DD-PBE0 on HSE06 geometries run on silicon, Cr interstitial defect complexed with a substitutional B atom, charge +1, spin 2, about Cs symmetry, nucleus: Si with 4 Si at 2.35 to 2.45 Å and 1 Cr at 2.50 Å, 2.5 Å from the atom with the most spin (remark: the isotropic part lacks core polarization) finished: ²⁹Si isotropic hyperfine coupling constant = 6.22 MHz, anisotropic HF interaction constant b for ²⁹Si (defined by A∥ = a + 2b) = 1.16 MHz
vdW-DF2 run on 1,3-dimethylimidazol-2-ylidene adsorbed on Co(0001), with a full layer of H in fcc hollows, non-dissociative adsorption, θ = 1.19 nm⁻² (remark: not checked against measurements; at best metastable, as a reacted form is lower in r2SCAN+rVV10; a bond of the surface opens) finished: Ead (negative values indicate attraction to the surface) = -0.69 eV
r²SCAN on r²SCAN+rVV10 geometries run on NH₂/NH-terminated a-Si₃N₄ (4.3 NH₂ nm⁻², 4.3 NH nm⁻²), surface N atom (bonded to 2 H, and to C of the adsorbate; 0.9 Å above the adsorbate-free surface's top heavy atom) beside reacted CO2 (turned into CH2NO2 (with NH2 from the slab, on Si)), coverage 0.86 × 10¹⁴ cm⁻² (remark: one small patch, and a learned potential made the glass; the surface is metastable, as it has a lower form; other products may be lower) finished: Q_Bader of N (ground state) = -1.32 e, Bader charge of N with the core hole (hole charge included) = -1.28 e
r²SCAN+rVV10 run on lone Cu adatom on an Si-doped Cu(111) surface (1/4 of top-layer sites substituted) (remark: the added element's arrangement is assumed) finished: nearest Si neighbor distance at the minimum-energy binding site = 2.24 Å, height above the topmost atom of the clean surface at the most stable adsorption site = 1.70 Å, Bader charge at the most stable site = -0.06 e, adatom local spin magnetic moment, magnitude, by Hirshfeld analysis at the energetically most favourable site = 0.00 μB
rev-vdW-DF2 run on W(110) with adsorbed WCl₃ (remark: some starts fell apart, so it may be short-lived) finished: shortest bond between an W atom of the adsorbate and an W atom of the surface = 2.54 Å, shortest Cl-W distance (adsorbate Cl, surface W) = 2.44 Å, longest tungsten-chlorine bond length in the adsorbate = 2.43 Å
r²SCAN + one-dimensional multiphonon theory with HSE06 coupling run on 4H-silicon carbide, C monovacancy complexed with As substituting for Si, on a hexagonal Si lattice site and a quasi-cubic C lattice site, total spin moment 0 μB in the +3 charge state and 1 μB in the +2 charge state (remark: the pair isn't bound at some charges; the repulsion is overstated; such values missed their lab check badly, and real capture can be far faster) finished: hole-capture cross section of the +2 charge state at 300 K, direct multiphonon process = 1.5e-19 cm²
CCSD(T)//ωB97X-D3(BJ) run on the gas-phase dissociative ionization e⁻ + Co(O)H → CoO⁺ + H + 2 e⁻ (remark: not checked against measurements; some of this molecule's thresholds have a large triples correction) finished: minimum energy thermochemically required for the reaction at 0 K = 11.18 eV
ωB97M-V/SMD//B3LYP-D4 with no outer waters run on aqueous [Cr(C2H3N3)(OH)(H2O)4]²⁺, octahedral, quartet, ligand bound by 1 ring N, protonated at ring N; ligand, in any protonation state: 1,2,4-triazole finished: Cr-N(ring) bond order (Wiberg) = 0.40, Wiberg bond order of the Cr–hydroxide bond = 0.69, lowest Cr–O(H2O) WBI = 0.26, max. WBI(Cr–OH2) = 0.33
DFT-r2SCAN run on amorphous InGaZnO4 of low density (5.24 g/cm³), O atom (bonded to 2 In, 1 Ga and 1 Zn; to 1 In, 1 Ga and 2 Zn without the defect; 2.50 Å from the defect) at an O vacancy holding one H (charge +1; as H on metal; the missing O was bonded to 2 In and 1 Zn; nearest metals In at 2.0 Å, In at 2.1 Å, Zn at 2.2 Å, Zn at 3.1 Å and Ga at 3.2 Å) (remark: such values missed their lab check; a learned potential made the glass) finished: C_Q (e²qQ/h) of ¹⁷O = -3.61 MHz, quadrupole asymmetry parameter η = 0.75
B3LYP-D4/C-PCM with no outer waters run on aqueous [Ru(C4H5O4)(OH)(H2O)4]⁺, octahedral, doublet, ligand bound by 1 carboxyl O, protonated at carboxyl O; ligand, in any protonation state: succinate finished: O-H bond distance (most positive H) = 0.973 Å, ZPE = 555.8 kJ/mol, number of atoms coordinated to Ru = 6
HSE06 ΔSCF run on model 4 of the polar SiO₂/4H-SiC interfaces, C atom (bonded to 3 Si at 1.78 to 1.79 Å; 2.1 Å from the defect's centre; 3.1 Å into the 4H-SiC from the interface at the C face (000-1) of 4H-SiC) at a Si vacancy (charge -3; spin moment 1 μB; 3.9 Å into the 4H-SiC from the interface at the C face (000-1) of 4H-SiC) in a stack (remark: atoms' shifts narrowly missed their lab check; one small model of the interface; the mean of any spin-split line) finished: C 1s binding energy minus its average over interior sites of the 4H-SiC without the defect = -2.94 eV
r²SCAN+rVV10 run on lone lithium (Li) atom on free-standing pristine monolayer 1H-MoS₂, lattice stretched 4% in both in-plane directions, at its landing site (remark: the spin state depends on the k-mesh) finished: μ_Li (Hirshfeld) = 0.00 μB, spin moment of the whole cell (N↑ − N↓) = 1 μB
r²SCAN+rVV10 run on polar o-HfO₂ with 18.8% of the cations replaced by Fe and 4.69% of the O sites left vacant as compensation, stress-free, Hf₂₆Fe₆O₆₁ SQS supercell, one configuration (remark: not checked against measurements) finished: orientationally averaged ε∞ = 5.02
LAK on r²SCAN geometries run on amorphous In-Ga-Zn oxide (In:Ga:Zn = 2:2:1), Ga atom (bonded to 4 O; to 5 O without the defect; 3.79 Å from the defect) at interstitial H (charge -1; as H on metal; nearest metals Ga at 1.8 Å, In at 1.9 Å, Ga at 2.8 Å, In at 3.1 Å and In at 3.3 Å) (remark: such values missed their lab check; a learned potential made the glass; usually not the lowest form at this charge) finished: C_Q (e²qQ/h) of ⁷¹Ga = 20.4 MHz
HISS + transition-state theory with a kT/h prefactor run on an O vacancy near the interface of amorphous HfO2 on monolayer WS2, 1.1 Å into the amorphous HfO2 from interface 1, total charge +1, reaction: H in the O vacancy → the vacancy + H on a nearby anion (remark: one path at one site in one model; a lower spin state wasn't relaxed; not checked against measurements) finished: log10 of the zero-point-energy-corrected forward reaction frequency in Hz (s⁻¹) at 125 °C = -26.3, log10 of the zero-point-energy-corrected forward reaction frequency in Hz (s⁻¹) at 400 °C = -10.0, log10 kr (s⁻¹, ZPE-corrected, T = 125 °C) = 5.6, log10 kr (s⁻¹, ZPE-corrected, T = 400 °C) = 8.8
r²SCAN+SOC + Boltzmann transport with a constant relaxation time run on Ba2NiSi3 (P-62m), r2SCAN structure (remark: the same calculation in r2SCAN missed its lab check on Hall coefficients for a constant mean free path; the mean Hall coefficient's sign depends on the scattering that is assumed; so anisotropic that a polycrystal's value can lie far from the mean) finished: low-field Hall coefficient R0 for H ∥ a at T = 295 K = 3.98 ×10⁻¹⁰ m³/C, normal Hall coefficient at 295 K in a weak magnetic field parallel to c (negative for n-type conduction) = 28.5 ×10⁻¹⁰ m³/C, directional mean of the ordinary Hall coefficient for ωcτ ≪ 1 at 295 K (RH < 0 for electrons) = 12.2 ×10⁻¹⁰ m³/C
DFT-r2SCAN run on amorphous gallium zinc oxide with an atomic Ga:Zn ratio of 1:1, Ga atom (bonded to 4 O; to 5 O without the defect; 3.67 Å from the defect) at interstitial H (charge +1; as a hydroxyl; nearest metals Zn at 2.4 Å, Zn at 2.4 Å, Zn at 2.5 Å, Ga at 2.6 Å and Ga at 2.7 Å) (remark: not checked against measurements; a learned potential made the glass; includes a lasting rearrangement of the glass; without the cell's charged background, about 0.2 eV higher per unit of positive charge; with the core hole its sign may differ) finished: initial-state chemical shift of the Ga 1s binding energy from its mean in the defect-free film = -0.16 eV, Ga 1s binding energy shift in the initial-state approximation, relative to the same atom without the defect = 0.24 eV
scalar-relativistic PBE0 run on single gas-phase pair of neutral K and Co atoms, pair energy minus the sum of the isolated-atom energies, lowest state found (remark: not checked against measurements) finished: interaction energy ΔE_int at 1.1 Å = 39.52 eV, interaction energy ΔE_int at 1.2 Å = 25.11 eV, interaction energy ΔE_int at 1.3 Å = 15.91 eV, interaction energy ΔE_int at 1.4 Å = 10.19 eV, interaction energy ΔE_int at 1.5 Å = 6.726 eV, interaction energy ΔE_int at 1.6 Å = 4.281 eV
transition-state theory on r²SCAN+rVV10 run on bare (110) face of molybdenum, reaction [C5H7O2]* + Mo(PhEt)2 → [C5H7O2]Mo(PhEt)* + PhEt (Mo(PhEt)2 = bis(ethylbenzene)molybdenum) at a full inhibitor layer of acetylacetone (enol) (bound by Hacac → C5H7O2* + ½ H2; 3.3 per nm²), 10 Pa gas pressure, 1.54 nm² cell (remark: not checked against measurements; from a constrained structure, not a true saddle; the true top may be higher; with estimated vibrations) finished: log₁₀ of the net reaction rate per surface site (s⁻¹) at 150 °C, side reactions ignored = -17.7, log₁₀ of the net reaction rate per surface site (s⁻¹) at 250 °C, side reactions ignored = -14.1, log₁₀ of the net reaction rate per surface site (s⁻¹) at 350 °C, side reactions ignored = -11.6
HSE06-D3//r²SCAN+rVV10 run on WF6 adsorbed on amorphous SiO2 with 4.1 OH per nm², coverage 0.69 per nm², intact (remark: the same calculation in r2SCAN+rVV10 missed its lab check; one small patch, and a learned potential made the glass; the surface is metastable, as it has a lower form; at best metastable, as a reacted form is lower in r2SCAN+rVV10) finished: Ead (negative values indicate attraction to the surface) = -0.64 eV
DD-r²SCAN run on baddeleyite-type hafnium oxide, O monovacancy complexed with F substituting for O, charge-state-specific ground-state geometry (remark: not checked against measurements) finished: defect relaxation volume for q = 0 = -0.3 Å3
DFT-PBEsol run on Ruddlesden-Popper phase Sr₃Ti₂O₇ with 1 Pb substituted for Sr in a cell of 2 formula units, stress-free, space group P1, the ideal Ruddlesden-Popper cell's axes a ≤ b (remark: the same calculation in r2SCAN+rVV10 missed its lab check; the cell is polar, so this may be a frozen ferroelectric's response) finished: frequency of the soft mode polarized along a = 83 cm⁻¹, frequency of the soft mode polarized along b = 95 cm⁻¹, soft phonon frequency for polarization along c = 89 cm⁻¹, Δε_soft/ε_ion along a = 0.52, soft-mode fraction of the ionic dielectric constant along b = 0.13, soft-mode dielectric strength normalised to the sum over all polar phonons (E ∥ c) = 0.11
PBE0-D3(BJ)//ωB97X-D3(BJ) run on the gas-phase ion-pair formation e⁻ + CrCl2 → CrCl⁺ + Cl⁻ + e⁻ (remark: not checked against measurements) finished: minimum energy thermochemically required for the reaction at 0 K = 8.56 eV
DFT-PBEsol run on NiBi₃ (Pnma), structure optimized with r2SCAN, axes chosen so that c > a > b (remark: without dispersion, so weakly bound layers or chains may lie too far apart) finished: ballistic-limit conductance per cross-sectional area, current crossing the (111) plane = 0.424 ×10¹⁵ S/m²